Computed values

- NbAs in I41md, free-standing 0.45 nm thick (112) film, 4 atomic layers, unlike faces with the top one Nb-terminated, 300 K, current along [1-10]: PBEsol on rescaled r2SCAN geometries (remark: not checked against measurements) ballistic conductance per width (Fermi level shifted by -0.2 eV) 2.79 G₀/nm, ballistic conductance per width (Fermi level shifted by -0.1 eV) 1.40 G₀/nm, ballistic conductance per width (Fermi level shifted by +0.1 eV) 0.878 G₀/nm, ballistic conductance per width (Fermi level shifted by +0.2 eV) 1.73 G₀/nm
- CoSi₂ in Fm3̄m, isolated 0.44 nm thick (100) slab, 3 atomic layers, Si-terminated on both sides, T = 300 K, transport along [011]: PBEsol on rescaled r2SCAN geometries (remark: not checked against measurements) ballistic conductance per width 7.73 G₀/nm, ballistic conductance per cross-sectional area 1.35 ×10¹⁵ S/m², ratio to the bulk's ballistic conductance per area 1.68, ratio to the bulk's conductivity (at the same constant relaxation time) 1.74
- WSi₂ in I4/mmm, isolated 1.17 nm thick (001) slab, 9 atomic planes, Si termination top and bottom, bulk-truncated d_12(Si–W) = 1.29 Å, 300 K, I ∥ [110]: RPBE on rescaled r2SCAN geometries (remark: not checked against measurements) ballistic conductance per width 6.15 G₀/nm, ballistic conductance per cross-sectional area 0.403 ×10¹⁵ S/m², ratio to the bulk's ballistic conductance per area 3.03, ratio to the bulk's conductivity (at the same constant relaxation time) 1.80
- Ir in Fm3̄m, isolated 0.41 nm thick (110) slab, 3-layer slab at 300 K, current in the [11̄0] direction: PBEsol + non-self-consistent spin-orbit coupling on rescaled r2SCAN geometries (remark: not checked against measurements) ballistic conductance per width (Fermi level shifted by -0.2 eV) 7.44 G₀/nm, ballistic conductance per width (Fermi level shifted by -0.1 eV) 7.19 G₀/nm, ballistic conductance per width (Fermi level shifted by +0.1 eV) 8.74 G₀/nm, ballistic conductance per width (Fermi level shifted by +0.2 eV) 10.4 G₀/nm
- MoSi₂ in I4/mmm, isolated 0.59 nm thick (101) slab, atomic layers: 6, termination: Si on Mo (both surfaces), as-cut outer layer spacing: 0.99 Å, adsorbate: Cl (ordered, top surface), coverage: 7.4 atoms/nm², temperature: 300 K, current direction: [010]: DFT-r2SCAN (remark: not checked against measurements; the adsorbed atoms are so close that they probably repel and overlap) ballistic conductance per width 3.00 G₀/nm, ballistic conductance per cross-sectional area 0.392 ×10¹⁵ S/m², ratio to the bulk's ballistic conductance per area 3.62, ratio to the bulk's conductivity (at the same constant relaxation time) 2.70, ratio to the clean film's ballistic conductance (along the same crystal direction) 0.603
- ZrN in Fm-3m, free-standing 1.83 nm thick (100) film, 8 atomic layers, 300 K, current along [001]: PBEsol + non-self-consistent spin-orbit coupling on rescaled r2SCAN geometries (remark: not checked against measurements) ballistic conductance per width (Fermi level shifted by -0.2 eV) 21.3 G₀/nm, ballistic conductance per width (Fermi level shifted by -0.1 eV) 21.8 G₀/nm, ballistic conductance per width (Fermi level shifted by +0.1 eV) 22.4 G₀/nm, ballistic conductance per width (Fermi level shifted by +0.2 eV) 23.6 G₀/nm
- Os in P6₃/mmc, isolated 3.02 nm thick (0001) slab, 14-layer slab at 300 K, current in the [112̄0] direction: RPBE on rescaled r2SCAN geometries (remark: not checked against measurements) ballistic conductance per width (Fermi level shifted by -0.2 eV) 48.7 G₀/nm, ballistic conductance per width (Fermi level shifted by -0.1 eV) 47.2 G₀/nm, ballistic conductance per width (Fermi level shifted by +0.1 eV) 48.8 G₀/nm, ballistic conductance per width (Fermi level shifted by +0.2 eV) 50.4 G₀/nm
- Al3Sc in Pm-3m, free-standing 1.18 nm thick (111) film, 5 atomic layers, with 3.5 H atoms/nm² adsorbed in an ordered layer on the top face, 300 K, current along [10-1]: DFT-r2SCAN (remark: not checked against measurements) ballistic conductance per width (Fermi level shifted by -0.2 eV) 5.23 G₀/nm, ballistic conductance per width (Fermi level shifted by -0.1 eV) 4.69 G₀/nm, ballistic conductance per width (Fermi level shifted by +0.1 eV) 5.50 G₀/nm, ballistic conductance per width (Fermi level shifted by +0.2 eV) 5.25 G₀/nm
- NiSi₂ in Fm3̄m, isolated 1.24 nm thick (111) slab, atomic layers: 12, termination: Si on Ni (both surfaces), as-cut outer layer spacing: 0.78 Å, adsorbate: Cl (ordered, top surface), coverage: 8 atoms/nm², temperature: 300 K, current direction: [101̄]: PBEsol on rescaled r2SCAN geometries (remark: not checked against measurements) ballistic conductance per width 7.11 G₀/nm, ballistic conductance per cross-sectional area 0.442 ×10¹⁵ S/m², ratio to the bulk's ballistic conductance per area 0.757, ratio to the bulk's conductivity (at the same constant relaxation time) 0.670, ratio to the clean film's ballistic conductance (along the same crystal direction) 0.847
- TaN in P6̄m2, isolated 1.78 nm thick (101̄0) slab, asymmetric slab of 14 atomic layers, Ta-terminated top surface, T = 300 K, transport along [0001]: RPBE on rescaled r2SCAN geometries (remark: not checked against measurements) ballistic conductance per width (Fermi level shifted by -0.2 eV) 9.00 G₀/nm, ballistic conductance per width (Fermi level shifted by -0.1 eV) 8.82 G₀/nm, ballistic conductance per width (Fermi level shifted by +0.1 eV) 5.25 G₀/nm, ballistic conductance per width (Fermi level shifted by +0.2 eV) 4.24 G₀/nm
- Mo₂N in I4₁/amd, isolated 0.64 nm thick (100) slab, 3-layer slab at 300 K, current in the [010] direction: RPBE on rescaled r2SCAN geometries (remark: not checked against measurements) ballistic conductance per width (Fermi level shifted by -0.2 eV) 5.33 G₀/nm, ballistic conductance per width (Fermi level shifted by -0.1 eV) 5.69 G₀/nm, ballistic conductance per width (Fermi level shifted by +0.1 eV) 4.12 G₀/nm, ballistic conductance per width (Fermi level shifted by +0.2 eV) 5.86 G₀/nm
- VSi2 in P6222, free-standing 0.21 nm thick (0001) film, 1 atomic layer, 300 K, current along [10-10]: DFT-r2SCAN (remark: not checked against measurements; magnetic here, unlike the bulk, perhaps spuriously) ballistic conductance per width (Fermi level shifted by -0.2 eV) 4.01 G₀/nm, ballistic conductance per width (Fermi level shifted by -0.1 eV) 3.82 G₀/nm, ballistic conductance per width (Fermi level shifted by +0.1 eV) 4.00 G₀/nm, ballistic conductance per width (Fermi level shifted by +0.2 eV) 4.07 G₀/nm
- TiAl in P4/mmm, free-standing 3.05 nm thick (001) film, indices of the four-atom cell, 15 atomic layers, both faces Al-terminated, 300 K, current along [1-10]: DFT-r2SCAN (remark: not checked against measurements) ballistic conductance per width 28.2 G₀/nm, ballistic conductance per cross-sectional area 0.716 ×10¹⁵ S/m², ratio to the bulk's ballistic conductance per area 0.851, ratio to the bulk's conductivity (at the same constant relaxation time) 0.780
- Ag in Fm3̄m, isolated 2.37 nm thick (111) slab, 10-layer slab at 300 K, current in the [12̄1] direction: RPBE on rescaled r2SCAN geometries (remark: not checked against measurements) ballistic conductance per width 25.5 G₀/nm, ballistic conductance per cross-sectional area 0.812 ×10¹⁵ S/m², ratio to the bulk's ballistic conductance per area 0.978, ratio to the bulk's conductivity (at the same constant relaxation time) 0.962
- Mo in Im3̄m, isolated 2.37 nm thick (100) slab, 15-layer slab at 300 K, current in the [011] direction: PBEsol on rescaled r2SCAN geometries (remark: not checked against measurements) ballistic conductance per width (Fermi level shifted by -0.2 eV) 25.3 G₀/nm, ballistic conductance per width (Fermi level shifted by -0.1 eV) 24.8 G₀/nm, ballistic conductance per width (Fermi level shifted by +0.1 eV) 26.1 G₀/nm, ballistic conductance per width (Fermi level shifted by +0.2 eV) 28.5 G₀/nm
- Al in Fm3̄m, isolated 1.84 nm thick (111) slab, 8-layer slab at 300 K, current in the [12̄1] direction: RPBE on rescaled r2SCAN geometries (remark: not checked against measurements) ballistic conductance per width 30.3 G₀/nm, ballistic conductance per cross-sectional area 1.25 ×10¹⁵ S/m², ratio to the bulk's ballistic conductance per area 0.843, ratio to the bulk's conductivity (at the same constant relaxation time) 0.694
- CuAl2 in I4/mcm, free-standing 0.99 nm thick (110) film, 9 atomic layers, both faces Al-terminated and cut 1.35 Å above the next Al layer, 300 K, current along [001]: RPBE on rescaled r2SCAN geometries (remark: not checked against measurements) ballistic conductance per width 11.7 G₀/nm, ballistic conductance per cross-sectional area 0.901 ×10¹⁵ S/m², ratio to the bulk's ballistic conductance per area 0.798, ratio to the bulk's conductivity (at the same constant relaxation time) 0.570
- IrAl in Pm3̄m, isolated 1.06 nm thick (110) slab, thickness: 5 atomic layers, top-side adsorbate: ordered O at 7.9 atoms/nm², temperature: 300 K, transport direction: [11̄0]: PBEsol on rescaled r2SCAN geometries (remark: not checked against measurements) ballistic conductance per width 4.00 G₀/nm, ballistic conductance per cross-sectional area 0.293 ×10¹⁵ S/m², ratio to the bulk's ballistic conductance per area 0.913, ratio to the bulk's conductivity (at the same constant relaxation time) 0.606, ratio to the clean film's ballistic conductance (along the same crystal direction) 0.535
- NiSi in Pnma, isolated 0.77 nm thick (100) slab, atomic layers: 12, termination: Si on Ni (both surfaces), as-cut outer layer spacing: 0.87 Å, adsorbate: H (ordered, top surface), coverage: 5.4 atoms/nm², temperature: 300 K, current direction: [010]: PBEsol on rescaled r2SCAN geometries (remark: not checked against measurements) ballistic conductance per width (Fermi level shifted by -0.2 eV) 6.57 G₀/nm, ballistic conductance per width (Fermi level shifted by -0.1 eV) 6.43 G₀/nm, ballistic conductance per width (Fermi level shifted by +0.1 eV) 5.26 G₀/nm, ballistic conductance per width (Fermi level shifted by +0.2 eV) 3.97 G₀/nm
- Mo₃Si in Pm3̄n, isolated 0.67 nm thick (100) slab, 5 atomic planes, Mo/Si termination top and bottom, 300 K, I ∥ less conductive in-plane <100> axis: RPBE on rescaled r2SCAN geometries (remark: not checked against measurements) ballistic conductance per width 6.45 G₀/nm, ballistic conductance per cross-sectional area 0.738 ×10¹⁵ S/m², ratio to the bulk's ballistic conductance per area 0.918, ratio to the bulk's conductivity (at the same constant relaxation time) 0.711
- Pt in Fm3̄m, isolated 0.23 nm thick (111) slab, 1 monolayer, 300 K, transport along [101̄]: RPBE on rescaled PBEsol geometries (remark: not checked against measurements) ballistic conductance per width 7.62 G₀/nm, ballistic conductance per cross-sectional area 2.56 ×10¹⁵ S/m², ratio to the bulk's ballistic conductance per area 1.27, ratio to the bulk's conductivity (at the same constant relaxation time) 1.83
- Nb in Im3̄m, isolated 3.05 nm thick (110) slab, 13-layer slab at 300 K, current in the [11̄1̄] direction: PBEsol on rescaled r2SCAN geometries (remark: not checked against measurements) ballistic conductance per width (Fermi level shifted by -0.2 eV) 64.1 G₀/nm, ballistic conductance per width (Fermi level shifted by -0.1 eV) 63.6 G₀/nm, ballistic conductance per width (Fermi level shifted by +0.1 eV) 55.6 G₀/nm, ballistic conductance per width (Fermi level shifted by +0.2 eV) 52.1 G₀/nm
- CoAl in Pm3̄m, isolated 1 nm thick (110) slab, 5-layer slab at 300 K, current in the [001] direction: RPBE on rescaled PBEsol geometries (remark: not checked against measurements) ballistic conductance per width (Fermi level shifted by -0.2 eV) 10.8 G₀/nm, ballistic conductance per width (Fermi level shifted by -0.1 eV) 11.4 G₀/nm, ballistic conductance per width (Fermi level shifted by +0.1 eV) 9.31 G₀/nm, ballistic conductance per width (Fermi level shifted by +0.2 eV) 8.94 G₀/nm
- RuAl in Pm-3m, free-standing 0.63 nm thick (110) film, 3 atomic layers, with 7.9 Cl atoms/nm² adsorbed in an ordered layer on the top face, 300 K, current along [001]: PBEsol on rescaled r2SCAN geometries (remark: not checked against measurements; functionals differ widely on its moments; the adsorbed atoms are so close that they probably repel and overlap) ballistic conductance per width 7.80 G₀/nm, ballistic conductance per cross-sectional area 0.958 ×10¹⁵ S/m², ratio to the bulk's ballistic conductance per area 0.748, ratio to the bulk's conductivity (at the same constant relaxation time) 0.566, ratio to the clean film's ballistic conductance (along the same crystal direction) 0.883